Simulation summary

With GGA-PBE, we obtain for monoclinic SnGeSi [Cm] an a of 13.93 Å, a lattice parameter b of 4.206 Å, a unit-cell parameter c of 5.965 Å, a volumetric mass density of 4.611 g/cm^3, an average nearest-neighbor distance ⟨dNN⟩ of 2.482 Å and a β (conventional cell) of 115.2 deg.
Calculations on hexagonal MoSSe [P-6m2] ((0001) biaxial strain, ε = +0.75%) with PBE+D3(BJ) yield an a of 3.233 Å, a unit-cell parameter c of 12.35 Å, a volumetric mass density of 6.147 g/cm^3, an average nearest-neighbor distance ⟨dNN⟩ of 2.468 Å, a minimum first-shell coordination distance d_min of Mo of 2.419 Å and a largest Mo–ligand distance in the first coordination shell of 2.518 Å.
Calculations on orthorhombic ZrSi3C2Ge2 [Amm2] (under 10 GPa pressure) with GGA-PBEsol yield an a of 3.109 Å, a lattice parameter b of 5.943 Å, a unit-cell parameter c of 12.91 Å, a volumetric mass density of 4.799 g/cm^3, an average nearest-neighbor distance ⟨dNN⟩ of 2.017 Å and an average Zr-site bond length (2 nearest neighbors) of 2.126 Å.
Calculations on tetragonal Sn3PbSe2Te2 [I4/mmm] with DFT-LDA yield an a of 6.097 Å, a volumetric mass density of 7.150 g/cm^3 and a largest Se–ligand distance in the first coordination shell of 3.050 Å.
Calculations on BiAlSb2Te6 [R3m] (+1.6% biaxial strain in the (0001) plane) with r2SCAN+D3(BJ) yield an a of 4.292 Å, a unit-cell parameter c of 60.69 Å, a volumetric mass density of 6.407 g/cm^3, an average nearest-neighbor distance ⟨dNN⟩ of 2.983 Å, a minimum first-shell coordination distance d_min of Al of 2.795 Å and a largest Al–ligand distance in the first coordination shell of 3.014 Å.
Calculations on 1T-hafnium disulphide [P-3m1] ((0001) biaxial strain, ε = -2%) with PBE+D3(BJ) yield an a of 3.526 Å, a unit-cell parameter c of 5.796 Å, a volumetric mass density of 6.455 g/cm^3, an average nearest-neighbor distance ⟨dNN⟩ of 2.521 Å, a minimum first-shell coordination distance d_min of S of 2.521 Å and a largest S–ligand distance in the first coordination shell of 2.521 Å. Measurements on unstrained HfS2 (1T, P-3m1) find a = 3.63 Å. Measurements on unstrained HfS2 (hexagonal, P-3m1) find a density of 6.03 g/cm³ (theoretical density).
With GGA-PBE, we obtain for orthorhombic TaW3N4 [Amm2] ((001) biaxial strain, ε = +2%) an a of 2.951 Å, a lattice parameter b of 5.919 Å, a unit-cell parameter c of 9.890 Å, a volumetric mass density of 15.16 g/cm^3, an average nearest-neighbor distance ⟨dNN⟩ of 2.216 Å and a minimum first-shell coordination distance d_min of N of 2.205 Å.
Calculations on FeSe [P63/mmc] (at 3 GPa) with GGA-PBEsol yield an a of 3.671 Å, a unit-cell parameter c of 4.857 Å, a volumetric mass density of 7.898 g/cm^3, an average nearest-neighbor distance ⟨dNN⟩ of 2.436 Å and an average Fe-site bond length (8 nearest neighbors) of 2.439 Å. In the lab, FeSe (NiAs type, P63/mmc) at ambient pressure shows a = 3.617, c = 5.88 Å. In the lab, FeSe (P4/nmm) at ambient pressure shows a density of 6.7 g/cm³ (300 K).
With GGA-PBE, we obtain for an isolated sheet of indium monoselenide an a of 4.069 Å, an average nearest-neighbor distance ⟨dNN⟩ of 2.675 Å, a thickness t measured between outermost atomic centres of 5.375 Å, a minimum first-shell coordination distance d_min of In of 2.675 Å and a largest In–ligand distance in the first coordination shell of 2.816 Å.
Calculations on orthorhombic CuInSSe [I212121] ((001) biaxial strain, ε = -3%) with DFT-LDA yield an a of 5.393 Å, a lattice parameter b of 5.407 Å, a unit-cell parameter c of 11.68 Å, a volumetric mass density of 5.644 g/cm^3, an average nearest-neighbor distance ⟨dNN⟩ of 2.327 Å and a minimum first-shell coordination distance d_min of Se of 2.381 Å.
With GGA-PBEsol, we obtain for orthorhombic InFeNP [Pmm2] ((001) biaxial strain, ε = -3%) an a of 3.293 Å, a lattice parameter b of 3.463 Å, a unit-cell parameter c of 5.183 Å, a volumetric mass density of 6.057 g/cm^3, an average nearest-neighbor distance ⟨dNN⟩ of 1.981 Å and a lattice strain perpendicular to the (001) planes of 3.879 %.
Calculations on gamma-Y2Si2O7 [P21/c] with GGA-PBEsol yield an a of 4.708 Å, a lattice parameter b of 10.82 Å, a unit-cell parameter c of 5.570 Å, a volumetric mass density of 4.073 g/cm^3, an average nearest-neighbor distance ⟨dNN⟩ of 1.745 Å and a β (conventional cell) of 96.00 deg. In experiments on Y2Si2O7 (P21/c), the density is 4.04 g/cm³ (γ, theoretical (X-ray) density).